Computed values

r²SCAN predicts that an O atom (bonded to 4 In; 3.01 Å from the defect) at an O vacancy with one H 4.6 Å away (charge -1; as H on metal; the missing O was bonded to 3 In and 1 Zn; the metals nearest to the vacant site are In at 1.7 Å, In at 2.3 Å, In at 2.5 Å, In at 2.5 Å and Zn at 3.5 Å) in amorphous In-Zn-O with In:Zn = 1:1 (remark: not checked against measurements; a learned potential made the glass; it may ionize in a larger cell; metals trap two of the electrons, and in HSE06 such forms are almost never as stable as charge +1; without the cell's charged background, about 0.2 eV higher per unit of positive charge; with the core hole its sign may differ) has an O 1s binding energy shift without final-state effects, relative to the O average in the defect-free film of 0.29 eV and a change in the atom's initial-state O 1s binding energy on introducing the defect of -0.05 eV.
r²SCAN+rVV10 with HSE06 band edges gives a lanthanum atom occupying a molybdenum lattice site in hexagonal molybdenum(IV) telluride (optimal growth conditions for doping, La at -4.19 eV and Mo at -0.2 eV on a chemical-potential scale where the pure elements are 0) (remark: not checked against measurements) a formation energy in the 0 charge state with the Fermi level at the valence band maximum of 3.82 eV, a formation energy in the -1 charge state with the Fermi level at the valence band maximum of 4.33 eV, a formation energy in the -2 charge state with the Fermi level at the valence band maximum of 5.11 eV, a formation energy in the -3 charge state with the Fermi level at the valence band maximum of 6.15 eV and a formation energy ΔEf with the Fermi level at the center of the bandgap of 3.73 eV.
HSE06-D3(BJ)//r²SCAN+rVV10 gives the etch step (*Si)2(*SiH)Si(NH2) + HF(g) + H2O(g) → (*Si)(*SiH)SiF(NH2) + *SiH + H2O(g) (HF breaking the Si-Si back bond, with H2O as the proton's relay) on (100) face of silicon in the 2×1 reconstruction, with each dimer passivated by one NH₂ and one H and NH₂ confined to one side of the row (periodic slab with a lateral area of 1.18 nm²) (remark: r2SCAN+rVV10 missed its lab check on barriers) a reaction barrier measured from the adsorbed initial state of 2.35 eV.
HSE predicts that O interstitial near the m-ZrO₂(001)/a-SiO₂ interface (3.6 Å into the monoclinic ZrO2 from interface 1, bonded to 1 O + 3 Zr at charge +2, bonded to 3 Zr at charge -2) (remark: one site in one model; its depth differs with its charge) has a net spin polarization N↑ − N↓ in charge state -1 of 1 Bohr magnetons, a d(O–Zr), shortest bond of the O atom, q = -1 of 2.093 angstrom, an atomic charge of O in the intrinsic atomic orbital basis, charge state -1 of -0.63 e and a maximum on-site spin moment from Hirshfeld partitioning, on O, charge state -1 of 0.52 Bohr magnetons.
r²SCAN with a full core hole gives an O atom (neighbours In at 2.03 Å (which has 5 O), In at 2.15 Å (6 O), In at 2.18 Å (6 O)) in amorphous In-Zn-O with In:Zn = 2:1 (quenched structure 5, no defects, broadening of 1 eV, energy axis shifted so the ZnO peak matches experiment) (remark: such values missed their lab check; a learned potential made the glass) an O K-edge onset energy (σ = 0.25 Mb) of 531.03 eV, a centroid energy of the O K-edge absorption spectrum between 528 and 548 eV of 538.50 eV, a photon energy of the 1st of 4 absorption maxima at the oxygen K edge of 533.2 eV, a hν at the 2nd of 4 O K-edge absorption maxima of 537.3 eV, an O K-edge XANES peak position (peak 3 of 4) of 540.0 eV and a X-ray absorption peak energy Ep (O K edge, 4th of 4 peaks) of 546.6 eV.
HSE gives Nb on Hf's site next to interstitial O in monoclinic HfO2 (P21/c) (charge 0, spin 1/2, about C1 symmetry, nucleus: O with 3 Hf at 2.05 to 2.10 Å, 4.4 Å from the atom with the most spin) (remark: this charge is never the stable one) a ¹⁷O principal hyperfine coupling constant (smallest in magnitude) of -2.10 MHz, an intermediate-magnitude principal value of the ¹⁷O hyperfine tensor of -2.23 MHz, a principal component of A(¹⁷O) with the largest absolute value of -11.0 MHz and a core spin-polarisation contribution to A_iso(¹⁷O) of 2.29 MHz.
LAK on r²SCAN geometries predicts that R3m-phase InGaZnO₄ doped on the Ga site at Se/(Se + Ga) = 11.1 at.% (1.4×10²¹ Se atoms/cm³) (ordered uncharged dopants of point symmetry m, crystal with separate gallium and zinc layers, r2SCAN-optimized lattice of the undoped material, spin-orbit effects ignored) (remark: not checked against measurements; another form is close in energy, and other methods may prefer it) has a conduction band velocity renormalization v/v_undoped at the nominal Fermi level for one electron per dopant (corrected for Brillouin-zone folding) of 0.95, an unfolded conduction band (CB) weight at the Fermi level for an electron density equal to the dopant density of 85 %, a Se character of the conduction band at the Fermi level corresponding to one electron per dopant of 2.5 % and a host CB weight on the substitution site before doping (at EF for one electron per dopant) of 1.9 %.
HSE gives a platinum atom occupying an indium lattice site in ordered In₀.₂₅Al₀.₇₅P (P4̄3m) (atomically ordered alloy) a ZPL (h⁺ capture at q = -1) of 1.35 eV, a reorganisation energy λ for hole capture by a centre of charge -1 of 0.23 eV, a mean energy of the phonons coupled to hole capture by a centre of charge -1 of 35 meV, a Huang–Rhys factor (lower bound) for hole capture in the -1 charge state of 6.6, a classical hole capture barrier from the configuration coordinate diagram (initial charge -1) of 1.36 eV and a vertical emission energy for radiative hole capture by the -1 state of 1.12 eV.
ωB97M-V/SMD//B3LYP-D4 predicts that the intermediate in the aqueous cleavage of the Si-H bond of Si(SiH3)3-H (a cluster model of silicon) by F⁻ (4 further explicit waters, etchant at 1 mol/L, associative path; at this point: adduct) has a Si(central)–H(leaving) Wiberg index of 0.92, an IAO-derived charge of the silicon center of 0.28 e, an IAO charge on the leaving H of -0.14 e and a bond order (Wiberg) of the new Si–F linkage of 0.21.
r²SCAN+rVV10 predicts that the reaction Si-CH3 + HBr → Si-Br + CH4 of one molecule with one Si-CH3 bond in hydrogenated amorphous silicon carbide (a-SiC:H, 42 at.% H, Si₄₀C₄₄H₆₀ cell) (lowest-lying among such bonds considered) (remark: barely checked against measurements; the glass is a bond-switching model; probably about 0.2 eV too low, to judge by coupled cluster on molecules; a higher saddle may lie on the way) has a transition-state energy relative to the gas-phase molecule and pristine glass of 0.75 eV.
RPBE at r²SCAN's lattice gives an oxygen atom occupying an arsenic lattice site paired with an oxygen atom occupying an arsenic lattice site in AlAs (aluminium arsenide) (charge +2, C2v symmetry, local vibrational mode: the 3rd highest of 10 found about its light atoms, shared by the defect's O and O) (remark: further local modes may be missing) a harmonic vibrational frequency (64-site supercell, single k-point) of 464 1/cm.
r²SCAN+rVV10 predicts that the etch step (*O)SiF3 + HF(g) + H2O(g) → *OH + H2O(g) + SiF4(g) (HF breaking the last Si-O back bond, with H2O as the proton's relay) on hydroxylated α-cristobalite SiO₂(101) (4.9 OH/nm², single silanols) (periodic slab with a lateral area of 1.63 nm²) has a Δμ⊥ per cell (outward positive, post-step minus pre-step surface, any gas product gone) of 0.12 e Å.